Calculated properties

| compound | case | functional | remark | result |
|---|---|---|---|---|
| polar orthorhombic (Pca21) Hf0.5Zr0.5O2 with Sr on 6.25% of the cation sites and compensating vacancies on 3.12% of the O sites | (001) film at 0% biaxial strain, one quasi-random Hf15Zr15Sr2O62 cell, single domain, axis 1 the long one and 3 along the polarization as counted from fluorite | r²SCAN+rVV10 | not checked against measurements | second-order elastic constant C44 87 GPa; second-order elastic constant C55 78 GPa; second-order elastic constant C66 105 GPa |
| O loss from PtOF<sub>2</sub>⁺ to give PtF<sub>2</sub>⁺ in the gas phase | - | ωB97M-V//ωB97X-D3(BJ) | not checked against measurements | dissociation energy (T = 0 K) 2.62 eV |
| reaction Ir(acac)(CO)2(g) + 9/2 CH3OH(g) → Ir(s) + 4 CH3CHO(g) + 7/2 HCHO(g) + H2O(g) | acac: acetylacetonate | r²SCAN+rVV10//rev-vdW-DF2 | this method missed its lab check, putting depositions too far uphill | E<sub>elec</sub>(products) − E<sub>elec</sub>(reactants) 3.86 eV; reaction free energy at 200 °C with each gas at 1 bar 1.02 eV; reaction free energy at 300 °C with each gas at 1 bar 0.54 eV; reaction free energy at 400 °C with each gas at 1 bar 0.07 eV |
| the gas-phase reaction Si(OCH3)3(CH2CH2CH3) + cyclo[NHSiH2NHSiH2] → Si(OCH3)2(CH2CH2CH3)(cyclo[NSiH2NHSiH2]) + CH3OH | second reactant: a molecular model of a silazane ring of two Si; surface modeled: silicon nitride | transition-state theory with Eckart tunneling on PW6B95-D3(BJ)//ωB97X-D3(BJ) | not checked against measurements; a structure keeps a stray imaginary mode | common logarithm of the high-pressure limiting rate coefficient in cm³ molecule⁻¹ s⁻¹ at 100 °C -32.6; common logarithm of the high-pressure limiting rate coefficient in cm³ molecule⁻¹ s⁻¹ at 200 °C -29.2; common logarithm of the high-pressure limiting rate coefficient in cm³ molecule⁻¹ s⁻¹ at 300 °C -27.0; common logarithm of the high-pressure limiting rate coefficient in cm³ molecule⁻¹ s⁻¹ at 400 °C -25.3 |